With hybrid DFT (HSE06), we obtain for K<sub>2</sub>AcIrO<sub>6</sub> in No. 12 a calculated band gap of 0.9 eV.